DFT results

When C$_{11}$H$_{16}$Cl$_{3}$N$_{5}$Pd in #2 is calculated with r2SCAN+rVV10, the H–Cl nearest-neighbor distance is 2.15 Å. When garnet-type calcium scandium germanate is calculated with DFT-r2SCAN, the Ge–O nearest-neighbor distance is 1.76 Å, the Sc–O nearest-neighbor distance is 2.10 Å and the Ca–O nearest-neighbor distance is 2.42 Å. We ran DFT-r2SCAN on Li4Tm3YSe8 in R-3m and found that its Li–Se nearest-neighbor distance is 2.81 Å, its Tm–Se nearest-neighbor distance is 2.82 Å and its Y–Se nearest-neighbor distance is 2.85 Å. When LiTiO$_{2}$ in #70 is calculated with r2SCAN+U, the Li–O nearest-neighbor distance is 2.04 Å and the Ti–O nearest-neighbor distance is 2.04 Å.